First-principles data

RbBaYCl6 in P-31c was studied in r2SCAN+rVV10, where its absolute value of the nuclear quadrupole coupling constant of barium equals 39.0 MHz, its highest-frequency Ba NQR line equals 19.5 MHz, its principal EFG component Vzz at the Y site equals 1.04 ×10²¹ V/m², its Y quadrupolar asymmetry parameter ηQ equals 0.00, its principal EFG component Vzz at the Cl site equals 3.18 ×10²¹ V/m² and its Cl quadrupolar asymmetry parameter ηQ equals 0.79.
Within r2SCAN+rVV10, Cm6OsBr10 in #2 is found to have an absolute local spin moment on Os including SOC of 0.30 Bohr magnetons.
Within r2SCAN+U shifted to the HSE06 gap, VP3O9 in #19 is found to have a direct absorption edge (α = 1 μm⁻¹) of 3.56 eV, a calculated energy difference ΔE (absorption onset minus band gap) of 0.08 eV, a direct absorption edge (α = 10 μm⁻¹) of 5.57 eV, a coefficient of direct absorption for 589 nm light of 0.00 per μm and a maximum theoretical PV efficiency for a 0.5-micrometer-thick absorber (direct absorption only) of 0.8 %.
La5AsTe4 in I4/mmm was studied in r2SCAN+rVV10, where its plasma frequency equals 3.89 eV, its √⟨v_F²⟩ equals 5.86 ×10⁵ m/s, its product of resistivity and mean free path equals 19.8 ×10⁻¹⁶ Ω m², its minimum plasma energy ħω_p equals 3.09 eV, its largest principal plasma frequency equals 4.24 eV and its ρλ product along the best axis equals 16.8 ×10⁻¹⁶ Ω m².
Within r2SCAN+rVV10, C22H30O6S2 in #2 is found to have an E_form of -0.2 eV/atom.
Within r2SCAN, Hf2TiPd4Sb4 in Pm is found to have an antimony 5s occupation number per atom of 1.5, a centre of gravity of the occupied Sb 5s states with respect to the Fermi energy of -10.26 eV, an antimony 5p occupation number per atom of 3.6 and a centre of gravity of the occupied Sb 5p states with respect to the Fermi energy of -3.75 eV.
Th2CH2 in P-3m1 was studied in r2SCAN, where its volume equals 16 Å³ per atom.
Within r2SCAN+U shifted to the HSE06 gap, MnUO4 in Cmmm is found to have a calculated energy difference ΔE (absorption onset minus band gap) of 0.06 eV, a direct absorption edge (α = 10 μm⁻¹) of 2.22 eV, a coefficient of direct absorption for 589 nm light of 5.2 per μm and a maximum theoretical PV efficiency for a 0.5-micrometer-thick absorber (direct absorption only) of 21.6 %.
AuBiSe in #156 was studied in r2SCAN+rVV10, where its E_form equals -0.2 eV/atom.
Ca2SnO2S2 in C2/m was studied in r2SCAN, where its elastic modulus c44 equals 23.1 GPa, its elastic modulus c55 equals 45.0 GPa, its elastic modulus c66 equals 17.4 GPa, its elastic modulus c15 equals -16.1 GPa, its elastic modulus c25 equals -1.2 GPa and its elastic modulus c35 equals 0.9 GPa.
C6H14O9 in C2/c was studied in r2SCAN+rVV10, where its minimum hydrogen–oxygen bond distance d_min equals 0.98 Å, its minimum carbon–hydrogen bond distance d_min equals 1.09 Å and its minimum carbon–oxygen bond distance d_min equals 1.41 Å.
Within r2SCAN+rVV10, C9H10Br3NO in #2 is found to have a me* of 3.30 m₀.
Cu2HgO in I41/amd was studied in r2SCAN, where its E_above_hull equals 45 meV per atom, its cohesion energy equals 3.11 eV/atom, its theoretical density equals 8.16 g/cm³ and its DFT+SOC formation energy equals -0.332 eV/atom.
AlMo2ScC2 MAX phase was studied in r2SCAN, where its incompressibility equals 206 GPa.
UO5Se in #11 was studied in r2SCAN+rVV10 shifted to the HSE06 gap, where its long-wavelength refractive index equals 1.94, its electronic part of the relative permittivity (εel) equals 3.75, its index of refraction at 589 nm equals 1.98, its long-wavelength birefringence equals 0.057, its optical anisotropy Δn (589 nm) equals 0.065 and its constringence equals 31.
PtRhNiSc in #47 was studied in r2SCAN, where its imaginary part of the interband dielectric function at 3 eV equals 22 and its imaginary part of the interband dielectric function at 5 eV equals 8.2.
KPuP2O8 in #12 was studied in r2SCAN, where its saturation magnetization equals 0.18 T.
GdTl2LiCl6 in #2 was studied in r2SCAN+rVV10, where its E_above_hull equals 29 meV per atom, its cohesion energy equals 3.84 eV/atom, its theoretical density equals 4.94 g/cm³ and its DFT+SOC formation energy equals -1.956 eV/atom. In experiments on GdTl2LiCl6 (phase not stated), the density is 4.75 g/cm³ (single crystal, 10% Ce-doped).
Within r2SCAN, SnCa in #63 is found to have a DOS at EF with SOC of 0.41 per eV per atom.
alpha-AlNaO2 was studied in r2SCAN, where its shear modulus of elasticity equals 107 GPa, its E-modulus equals 260 GPa, its Poisson's coefficient ν equals 0.21, its theoretical density equals 3.62 g/cm³, its bulk modulus (K) equals 148 GPa and its elastic anisotropy index Aᵁ equals 0.37. When it is measured, the density is 3.61 g/cm³ (α-NaFeO2 type, high-pressure form, synthesised at 110 kbar and 900 C).
SnBiSe in #8 was studied in r2SCAN+rVV10, where its ratio of absorption cross-section to particle volume for a small sphere suspended in water at wavelengths of 400 to 700 nm equals 11 μm²/μm³ and its ratio of absorption cross-section to particle volume for a small sphere suspended in water at wavelengths of 700 to 1350 nm equals 2.8 μm²/μm³.
Sr2MnB2O6 in #166 was studied in r2SCAN+U, where its electron effective mass in the ab plane equals 0.66 m₀ and its effective electron mass in the c direction equals 0.35 m₀.
Within HSE06, KYGe2Br8 in P-1 is found to have a calculated band gap of 3.8 eV.
SrCu(OH)4·H2O in #13 was studied in r2SCAN shifted to the HSE06 gap, where its long-wavelength refractive index equals 1.59, its electronic part of the relative permittivity (εel) equals 2.52, its index of refraction at 589 nm equals 1.60, its long-wavelength birefringence equals 0.053, its optical anisotropy Δn (589 nm) equals 0.060 and its constringence equals 53.